DFT results

With PET-OMat-S (machine-learned potential), we obtain for a neutral Ga-on-In antisite (site 1 of 2) in In₄AlGaP₄As₂ (P2) (24-atom supercell, referenced to the pure elements) a formation energy E<sub>f</sub> of -0.2 eV.

As measured, bulk GeO2 (rutile, P42/mnm) has a band gap of 4.68 eV. With HSE06, we obtain for the (100) surface of GeO2 (P43212) (7.5 Å film) a computed VBM–CBM gap of 4.5 eV.